DFT results

Crystal, Case, Theory, Remark, Energy of the activated complex relative to the reactant in the gas phase [eV]
"loss of one H atom from adsorbed NH3 to the Mo(321) surface, leaving NH2* and H*, at a chlorine precoverage of 7.2 atoms per nm²", surface cell area 1.11 nm², r2SCAN+rVV10//rev-vdW-DF2, the same calculation in rev-vdW-DF2 missed its lab check on clean surfaces' barriers; any barrier to entering the layer is left out, -0.27